Computed values

Compound & Case & Method & Remark & Result \\
\hline
N on O's site in amorphous In-Ga-Zn oxide (In:Ga:Zn = 3:1:2) & at an O site originally bonded to Zn at 1.93 Å, In at 2.17 Å, Zn at 2.22 Å, In at 2.26 Å & HISS & a learned potential made the glass; not checked against measurements, and a related check on crystals missed; a single hole may be bound too weakly; one site in one model; includes a lasting rearrangement of the glass & effective electron–electron correlation energy U 0.42 eV \\
N(CH$_3$)$_2$ adlayer on the Al-terminated Ni$_2$Al$_3$(10$\bar{1}$1) surface & 1.21 nm² cell & RPBE//rev-vdW-DF2 & not checked against measurements & average formation energy per adsorbate at a coverage of 5.8 nm⁻², relative to gas-phase CH$_4$, NH$_3$ and H$_2$ 2.60 eV \\
tetragonal Hf$_{0.5}$Zr$_{0.5}$O$_2$ in P42/nmc with Sr at 3.12% of the cation sites, compensating O vacancies at 1.56% and non-compensating O vacancies at 1.56% of the O sites & stress-free, one quasi-random Zr16Hf15SrO62 cell & DFT (LDA) & the same calculation in r2SCAN+rVV10 missed its lab check; the tetragonal cell is distorted, and is tetragonal only on average & total energy difference with respect to the polar Pca2_1 polymorph 11.0 meV per formula unit \\
hydroxylated hexagonal La2O3(0001), with 10.0 OH per nm² & Cl atom (in AlClHO; bonded to Al; accepting an H bond from O) of the adsorbed product of the step O-AlCl2* + H2O → O-AlCl(OH)* + HCl (earlier: AlCl3 monomer binds at O-H and loses Cl as HCl), coverage 0.83 per nm² & r²SCAN ΔSCF on r²SCAN+rVV10 geometries & not checked against measurements; one of several forms of this termination; the surface is metastable, as it has a lower form; the product may have lower forms; a little less sure, as it converged slowly & ΔBE(Cl 2p3/2) vs. Cl bonded to Al in AlCl$_3$(g) -3.43 eV; final-state contribution to the Cl 2p3/2 core-level shift relative to Cl bonded to Al in gas-phase AlCl$_3$ -1.14 eV \\